{"compound": "CaV2O4", "space_group": "Cmcm, no. 63", "system": "Ti on the vanadium site, 1 in every 12 substituted", "method": "HSE06", "electronic DOS in a window of about ±0.4 eV centered on the Fermi energy [states/eV per atom]": 0.048, "spin polarization near the Fermi level [%]": 88.07, "cell spin magnetic moment [μ_B]": 23, "max. atomic spin moment ms [μ_B]": 1.717}
{"compound": "TiSnS2Se2", "space_group": "P-3m1, no. 164", "system": "neutral Ti vacancy defect, pure-element reservoirs, 54-atom supercell", "method": "PET-OMat-S+D3(BJ) (machine-learned potential)", "E_f [eV]": 6.52}
{"compound": "V4AgS8", "space_group": "I-4m2, no. 119", "system": "(001) face, d_slab = 4.8 Å", "method": "r2SCAN+D3(BJ)", "electronic DOS in a window of about ±0.2 eV centered on the Fermi energy [states/eV per atom]": 0.564, "spin polarization near the Fermi level [%]": 100, "max. atomic spin moment ms [μ_B]": 1.350}
{"compound": "Al7BSb8", "space_group": "Imm2, no. 44", "method": "HSE06", "effective mass of electrons [m0]": 0.19}
{"compound": "In2Ga2AlSb5", "space_group": "I-4m2, no. 119", "method": "r2SCAN+D3(BJ)", "remark": "doubtful: it includes the strain energy of another functional's geometry", "E_f [eV per atom]": -0.19}
{"compound": "TiRuGe", "space_group": "Pnma", "system": "neutral Ru vacancy, 24-atom cell, from the pure elements", "method": "SOGGA", "remark": "doubtful: it includes the strain energy of another functional's geometry", "E_f [eV]": 1.75}
{"compound": "Ca2LaInSe2S2", "space_group": "P2/m, no. 10", "method": "WC", "average volume per atom [Å³/atom]": 26.2}
{"compound": "GdO2", "space_group": "C2/m, no. 12", "system": "(010) face, d_slab = 3.9 Å", "method": "r2SCAN", "ionization potential (IP) [eV]": 4.82}